Computed values

An O atom (bonded to 1 In and 3 Zn; 3.23 Å from the defect) at an O vacancy holding one H (charge -1; as H on metal; the missing O was bonded to 1 In and 2 Ga; nearest metals Ga at 1.5 Å, Zn at 1.6 Å, Zn at 2.3 Å, Ga at 2.5 Å and Ga at 3.0 Å) in amorphous InGaZnO4 was studied in HSE06 on r²SCAN geometries (remark: such values missed their lab check; a learned potential made the glass; metals trap two of the electrons, and in HSE06 such forms are almost never as stable as charge +1), where its ¹⁷O NMR quadrupolar coupling parameter C_Q equals -1.83 MHz.